Calculated properties

Within PET-OMat-S (machine-learned potential), lithium orthovanadate (space group I4/mmm, No. 139) is found to have a C$_{44}$ of 93.23 GPa, a Voigt-Reuss-Hill Poisson ratio ν$_{VRH}$ of 0.169, a longitudinal wave velocity of the polycrystalline aggregate of 7.621 km s⁻¹, a v$_t$ (polycrystal) of 4.808 km s⁻¹ and a θ$_D$^el of 773.0 K.